Calculated properties

gas-phase dissociative electron attachment e⁻ + SiF(NHMe) → SiF + NHMe⁻ by ωB97M-V//ωB97X-D3(BJ) (remark: not checked against measurements) => 0 K thermochemical threshold energy 4.05 eV
hafnium zirconate (Pc, #7), W replacing Hf (WHf), total spin moment of 2 μB in the -2 charge state and 1 μB in the -3 charge state by DFT-r2SCAN (remark: one charge is never the lowest (negative U); the host also self-traps holes; such energies were too low in their lab check) => vertical emission energy for recombination of a valence band hole with the defect in charge state -3 2.99 eV